Formula & Space group & Case & Functional & Remark & Result \\
\hline
hydroxylated MgO(111), with 13.1 bridging OH per nm² & - & recoil ejection of OH from the surface, whole OH group kicked along the outward surface normal, 3 O–Mg bonds to the surface, group's O atom 0.96 Å below the topmost atom, 0.91 nm² cell, 0 K & PBEsol on r2SCAN geometries & not checked against measurements & frozen-atom removal energy (to take neutral OH far away with every atom frozen) 5.99 eV \\
a Si vacancy with added H near the interface of HfO2/SiO2 on Si0.75Ge0.25(001) strained to Si & - & 3.1 Å into the Si0.75Ge0.25 from interface 1, the upper (001) face of Si0.75Ge0.25 against SiO2 & TASK & one site in one model; shallow levels aren't counted & stable charge with the Fermi level at the VBM of Si0.75Ge0.25 0.00 e; stable charge with the Fermi level at the CBM of Si0.75Ge0.25 -1 e \\
amorphous indium-gallium oxide (1:1 In:Ga) & - & In atom (bonded to 5 O; 3.75 Å from the defect) at an O vacancy with one H 3.0 Å away (charge +1; as H on metal; the missing O was bonded to 2 In and 2 Ga; the metals nearest to the vacant site are In at 2.2 Å, Ga at 2.4 Å, Ga at 2.4 Å, In at 2.8 Å and Ga at 3.4 Å) & HSE06 on r2SCAN geometries & such values missed their lab check, which had only other elements; a learned potential made the glass; the sign means little, as η is near 1 & quadrupole coupling C_Q of ¹¹⁵In -287 MHz \\
gaseous AgC17H34O2P in the saturated vapor over solid Ag2(thd)2(PEt3)2 & - & molecular crystal, SG P1̄, 2 f.u./primitive cell & rev-vdW-DF2 & this method missed its lab check on differences between like compounds; melting and decomposition are ignored; this method overstates metal-organics' vapor pressures, on average over tenfold; a very soft mode may overstate the entropy and pressure; this functional's sublimation energies depend on the pseudopotentials & mole fraction (at the temperature where the vapor pressure is 1 Torr) 1 \\
amorphous SiO2 with 4.1 F per nm² & - & C atom (bonded to H, 2 C and Hf; one of 8 alike) of intact adsorbed Hf(MeCp)2Me(OMe), coverage 0.69 per nm² & PBEsol ΔSCF on r2SCAN+rVV10 geometries & its lab check passed, but had no case like this; one small patch, and a learned potential made the glass; the surface is metastable, as it has a lower form; partly dissociated, with a bond stretched by over 18% & core-level C 1s binding energy (from the vacuum level of the adsorbate-free surface, calibrated to one measured line) 290.44 eV \\
reaction of SiH₂I₂ with HN(CH₃)₂ to form SiH₂IN(CH₃)₂ and HI in the gas phase & - & - & collision-limit rate theory on PBE0-D3(BJ)//ωB97X-D3(BJ) & the same calculation in ωB97M-V missed its lab check on rates; no saddle was found, and the real rate may be far lower & log10 of an upper bound on the rate constant in cm³ molecule⁻¹ s⁻¹ (100 °C, high-pressure limit) -12.1; log10 of an upper bound on the rate constant in cm³ molecule⁻¹ s⁻¹ (200 °C, high-pressure limit) -11.8; log10 of an upper bound on the rate constant in cm³ molecule⁻¹ s⁻¹ (300 °C, high-pressure limit) -11.6; log10 of an upper bound on the rate constant in cm³ molecule⁻¹ s⁻¹ (400 °C, high-pressure limit) -11.4 \\
otherwise clean Si(001)-2×1 with an in-plane strain of −3.0% & - & reaction SiH2Cl* → SiH2* + Cl* (decomposition of an adsorbed fragment; the group's Cl moves to a surface Si atom that is three or more bonds from its site, and its Si atom bonds to a surface Si atom that is two bonds from its site) at the two atoms of one dimer (Si-SiH2Cl and Si-Cl), 2.22 nm² slab cell & RPBE//r2SCAN+rVV10 & not checked against measurements; a state with two lone dangling bonds may have a lower, spin-polarized form; the reference surface relaxed to a lower form & reaction energy -0.13 eV \\
interstitial oxygen impurity just beneath the (101̄0) face of ruthenium & - & adsorbate density 10.1 O nm⁻² (7/cell), lowest-energy subsurface position of the weakest-bound atom for depths down to 2.15 Å, remaining adsorbates on the surface & r2SCAN+rVV10 on rescaled rev-vdW-DF2 geometries & the same calculation in rev-vdW-DF2 missed its lab check on pure metals & energy relative to O on the surface 2.42 eV \\
amorphous In₂O₃ & - & In atom (bonded to 4 O at 1.99 to 2.15 Å), quenched sample no. 7, free of defects & DFT (r2SCAN) & such values missed their lab check, which had only other elements; a learned potential made the glass & quadrupole coupling C_Q of ¹¹⁵In 297 MHz; field-gradient asymmetry η 0.74 \\
a free-standing (-201) film of 6 cation layers cut from θ (C2/m) Al2O3 & - & indexed on a 11.8 × 2.9 × 5.6 Å cell, 2×1 cell, with 2 HF taken up on each face per 41 Å² cell & r2SCAN+rVV10 & not checked against measurements & mean bond length of F bound to 2 cations (at the surface) 1.93 Å; mean Bader charge of F bound to 2 cations (at the surface) -0.90 e; mean bond length of F bound to 3 cations (at the surface) 1.99 Å; mean Bader charge of F bound to 3 cations (at the surface) -0.91 e; mean bond length of O bound to 3 cations (at the surface) 1.84 Å; mean Bader charge of O bound to 3 cations (at the surface) -1.65 e \\
monoclinic HfO₂ & P2₁/c & Zr substitutional on Hf neighboring a Nb substitutional on Hf (Zr_Hf–Nb_Hf), charge -1, spin 1, about C1 symmetry, nucleus: Nb with 7 O at 2.11 to 2.28 Å, part of the defect and with the most spin & DD-PBE0 on HSE06 geometries & - & net spin on the atom (in its Voronoi cell) 1.475 electrons \\
silicon oxycarbide (amorphous, 9 at% C, 0 at% H, model formula Si₄₂C₁₀O₆₄) & - & reaction Si-O + HBr → Si-Br + H-O of one molecule with one Si-O bond, a single 1.68 Å bond, picked for its low TS energy, between the attacked Si (bound to 3 O, 1 C) and the leaving O (bound to 2 Si, bond angle 125°) & rev-vdW-DF2 on r2SCAN+rVV10 geometries & not checked against measurements; the glass is a bond-switching model & energy of the molecule beside the bond before it reacts (relative to the free gas and the empty glass) -0.50 eV \\
a-Ti₄₅Si₃₀C₂₅ & - & liquid-quenched & LDA on PBEsol geometries & some light atoms bonded to each other; a learned potential made the glass & density of states at the Fermi level 0.53 states/(eV atom) \\
a-In–Ga–Zn–O with cation ratio In:Ga:Zn = 5:1:3 & - & In atom (with a share of the trapped electrons; neighbours O at 2.15, 2.18, 2.18 and 2.22 Å; nearest metal In at 2.90 Å; 1.77 Å from the defect) at an O vacancy holding one H (charge -1; as H on metal; the missing O was bonded to 4 In; nearest metals In at 1.7 Å, In at 1.8 Å, In at 2.2 Å, In at 2.4 Å and Zn at 3.2 Å) & HSE06 ΔSCF on r2SCAN geometries & not checked against measurements; a learned potential made the glass; it may ionize in a larger cell; metals trap two of the electrons, and in HSE06 such forms are almost never as stable as charge +1; without the cell's charged background, about 0.2 eV higher per unit of positive charge & core-level In 3d binding-energy shift (relative to its element's mean in the defect-free film) -0.33 eV \\
GaN(101̄0) with 1 ML of NH₂ on Ga and 1 ML of H on N (1 ML = one per top-layer atom of that element) & - & surface Ga atom (bonded to 3 N, and to O of the adsorbate; 1.8 Å below the adsorbate-free surface's top heavy atom) beside reacted atomic O (turned into H2NO (with NH2 from the slab, on Ga)), coverage 1.01 × 10¹⁴ cm⁻² & r2SCAN ΔSCF on r2SCAN+rVV10 geometries & its lab check passed, but had no case like this; other products may be lower & core-level Ga 2p3/2 binding-energy shift (relative to the substrate's own line) 0.19 eV; initial-state part of the Ga 2p3/2 shift (relative to the substrate's own line) -0.12 eV; final-state (screening) part of the Ga 2p3/2 shift (relative to the substrate's own line) 0.31 eV \\
β-ZrF4(100) with one added ZrF4 unit & - & ligand transfer F* + HBr → Br* + HF, which hands Br to the added Zr atom (originally bonded to 6 F), 1.54 nm² cell & r2SCAN+rVV10 & not checked against measurements & adsorption energy before reaction (negative if bound) -0.52 eV; reaction energy (from the separated reactants to the separated products) 0.27 eV; reaction energy (from the separated reactants to the adsorbed products, before desorption) -0.35 eV; desorption energy of the gaseous product 0.62 eV \\
amorphous indium-zinc oxide (1:5 In:Zn) & - & O atom (bonded to 4 Zn; 3.05 Å from the defect) at interstitial H (charge +1; as a hydroxyl; nearest metals Zn at 2.3 Å, Zn at 2.3 Å, Zn at 2.6 Å, Zn at 2.6 Å and Zn at 2.7 Å) & DFT (r2SCAN) & such values missed their lab check; a learned potential made the glass & quadrupole coupling C_Q of ¹⁷O -1.17 MHz; field-gradient asymmetry η 0.46 \\
gas-phase reaction of HfI₄ with (CH₃)₂NNH₂ to form Hf(CH₃N(CH₃)NH)I3 by proton transfer and HI elimination & - & - & transition-state theory with Eckart tunneling on r2SCAN-D4//ωB97X-D3(BJ) & the same calculation in ωB97M-V missed its lab check on rates & log10 of the rate constant in cm³ molecule⁻¹ s⁻¹ (100 °C, high-pressure limit) -15.8; log10 of the rate constant in cm³ molecule⁻¹ s⁻¹ (200 °C, high-pressure limit) -15.7; log10 of the rate constant in cm³ molecule⁻¹ s⁻¹ (300 °C, high-pressure limit) -15.6; log10 of the rate constant in cm³ molecule⁻¹ s⁻¹ (400 °C, high-pressure limit) -15.5 \\
the gas-phase protolysis Pt(CH3)2(cod) + HN(CH3)2 → Pt(N(CH3)2)(CH3)(cod) + CH4 & - & cod: 1,5-cyclooctadiene & ωB97X-D3(BJ) & - & Pt-N distance (new bond in the first product) 2.00 Å; Pt-N Mayer bond order (new bond in the first product) 0.74; Hirshfeld charge on the Pt in the first product 0.41 e; H-C distance (new bond in the second product) 1.10 Å; H-C Mayer bond order (new bond in the second product) 1.00 \\
(111) surface of iridium with 25% of its fcc hollows occupied by oxygen in a 2×2 superstructure & - & C atom (bonded to O and Co, and to Ir of the surface; one of 2 alike) of intact adsorbed CoCp(CO)2, coverage 0.98 × 10¹⁴ cm⁻² & r2SCAN ΔSCF on r2SCAN+rVV10 geometries & its lab check passed, but had no case like this; at best metastable, as a reacted form is lower; a bond of the surface opens & core-level C 1s binding energy (from the Fermi level, calibrated to one measured line) 285.80 eV \\
α-Ga2O3 & R-3c & As on O's site, charge +5, As relaxed off the site, like an interstitial beside a vacancy, no free-carrier scattering, averaged over directions & PBEsol (partly with r2SCAN force constants) + T-matrix and Boltzmann transport & the same calculation in r2SCAN missed its lab check on dopants that give free carriers; the defect's scattering is probably a little low; rough, as it's largely extrapolated to long waves & lattice thermal conductivity at 300 K (1e21 defects/cm³) 3.32 W/(m K) \\
β-Si₃N₄(0001) terminated with 6.0 NH₂ and 6.0 NH groups per nm² & - & reaction N-H* + SiH3(NEt2) → N-SiH3* + HNEt2 (first ligand exchange), periodic cell with a 1.50 nm² cross section & r2SCAN+rVV10 & not checked against measurements & adsorption energy before reaction (negative if bound) -0.54 eV; reaction energy (from the separated reactants to the separated products) -0.39 eV; reaction energy (from the separated reactants to the adsorbed products, before desorption) -0.68 eV; desorption energy of the gaseous product 0.29 eV \\
Dy2O3 & Ia-3 & Cr on Dy's site, on the 8a site with 6 O neighbours at a mean 2.28 Å & DD-RSH-CAM & less sure for a partly filled d or f shell; the host's gap may be too wide; this method missed its lab check & transition level above valence band (+2/+1) 1.23 eV; transition level below conduction band (+2/+1) 5.49 eV; transition level above valence band (+1/0) 1.60 eV; transition level below conduction band (+1/0) 5.12 eV; transition level above valence band (0/-1) 5.24 eV; transition level below conduction band (0/-1) 1.48 eV \\
Ta substituted on the Cu sublattice at the Al-terminated θ-CuAl₂(001) ‖ O-terminated α-quartz SiO₂(0001) coincidence interface & - & one solute atom per 1.08 nm², with SiO₂ strained 3.5% and -0.4% to fit a 3:5 surface-cell match at 15° rotation & RPBE & the same calculation in r2SCAN missed its lab check; an idealized interface, with no sites tried inside the SiO2; the partner has distorted; may depend strongly on the coverage; the conductor would break within itself first; the fracture surfaces are metastable; the bare oxygen-rich face may have a lower form & Rice-Wang change in the work of separation per solute atom (negative if embrittling) (solute on the CuAl2 fracture surface) 0.17 eV \\